{"compound": "HfTiN", "space_group": "#31", "system": "(111) surface plane", "method": "r2SCAN", "surface energy [J m-2]": 2.24}
{"compound": "cupric bisulfate", "space_group": "#14", "system": "(011) surface plane", "method": "PBEsol", "surface energy [J m-2]": 0.02}
{"compound": "HP3-silicon(IV) sulfide", "system": "(110) surface plane", "method": "r2SCAN+rVV10", "surface energy [J m-2]": 0.80}
{"compound": "Co3NiSi4", "space_group": "P1", "system": "(101) surface, no spin", "method": "r2SCAN", "surface energy [J m-2]": 1.58}
{"compound": "Sr6Si2O9Te", "space_group": "Fm-3m", "system": "(210) surface", "method": "r2SCAN", "remark": "may be polar", "surface energy [J m-2]": 1.16}
{"compound": "La2Tm3Ru2", "space_group": "#2", "system": "(111) surface plane", "method": "PBEsol", "surface energy [J m-2]": 0.98}
{"compound": "Si5O4N4", "space_group": "#31", "system": "(100) surface plane", "method": "r2SCAN", "surface energy [J m-2]": 2.07}
{"compound": "Ca2NiSi3", "space_group": "C2221", "system": "(100) surface, no spin", "method": "r2SCAN", "surface energy [J m-2]": 1.02}
{"compound": "Li5Bi4S9", "space_group": "I4/mmm", "system": "(310) surface", "method": "r2SCAN+rVV10", "surface energy [J m-2]": 0.39}
{"compound": "bismuth tungsten oxide", "space_group": "#19", "system": "(001) surface plane", "method": "r2SCAN", "remark": "perhaps lowered by a distortion", "surface energy [J m-2]": 0.40}
{"compound": "La5W2O12", "space_group": "#12", "system": "(11-2) surface plane", "method": "r2SCAN+U+rVV10", "surface energy [J m-2]": 0.93}
{"compound": "LiLa3SnTe3", "space_group": "#221", "system": "(210) surface plane", "method": "r2SCAN+rVV10", "surface energy [J m-2]": 0.79}
{"compound": "Ti2Pt2PbSn", "space_group": "#115", "system": "(113) surface plane", "method": "r2SCAN+rVV10", "surface energy [J m-2]": 1.99}
{"compound": "Bi3SbTeSe3S4", "space_group": "#8", "system": "(010) surface plane", "method": "r2SCAN+rVV10", "surface energy [J m-2]": 0.51}
{"compound": "W3Te4", "space_group": "#148", "system": "(11-23) surface plane", "method": "r2SCAN+rVV10", "surface energy [J m-2]": 0.57}
{"compound": "PbLa7GaAl7O24", "space_group": "#1", "system": "(1-10) surface plane", "method": "r2SCAN", "surface energy [J m-2]": 1.46}
{"compound": "Nb2B", "space_group": "#140", "system": "(100) surface plane", "method": "r2SCAN", "surface energy [J m-2]": 2.99}
{"compound": "Ta4ReN3", "space_group": "#187", "system": "(20-21) surface plane", "method": "r2SCAN", "surface energy [J m-2]": 2.70}
{"compound": "Co3Sn4", "space_group": "#12", "system": "(001) surface plane", "method": "r2SCAN", "surface energy [J m-2]": 1.07}
{"compound": "Gd8AgGa7O24", "space_group": "P21/c", "system": "(110) surface", "method": "r2SCAN", "remark": "may be polar", "surface energy [J m-2]": 1.40}
{"compound": "Cu3Al", "space_group": "#139", "system": "(112) surface plane", "method": "r2SCAN", "surface energy [J m-2]": 1.49}
{"compound": "KLiAgSbSe2S2", "space_group": "#5", "system": "(010) surface plane", "method": "r2SCAN+rVV10", "surface energy [J m-2]": 0.36}
{"compound": "MoRu7", "space_group": "#187", "system": "(0001) surface plane", "method": "r2SCAN", "surface energy [J m-2]": 2.73}
{"compound": "rhodium aluminide", "space_group": "#198", "system": "(111) surface plane", "method": "r2SCAN", "surface energy [J m-2]": 2.20}